Calculated properties

DFT-HSE06 predicts that Pd replacing Zr (PdZr) in m-zirconia (charge -1, spin 1/2, about C1 symmetry, nucleus: Zr with 7 O at 2.00 to 2.32 Å, 3.94 Å from the atom with the most spin) (remark: not checked against measurements) has a quadrupolar coupling constant of ⁹¹Zr of -31.8 MHz and an asymmetry parameter η of 0.36.
PBEsol on HSE06 geometries predicts that a vacant O site paired with La replacing Hf (VO–LaHf) in ordered Hf0.5Zr0.5O2 (space group Pc, monoclinic) (polar orthorhombic phase, Hf and Zr in alternate (001) planes, charge 0, spin 1/2, on the O site with 2 Hf and 1 Zr at a mean 2.11 Å, about C1 symmetry, nucleus: Zr with 6 O at 2.04 to 2.23 Å, with the most spin) has a quadrupolar coupling constant of ⁹¹Zr of -50.5 MHz and a ∫(ρ↑ − ρ↓) dV over the atom's Voronoi cell of 0.285 electrons.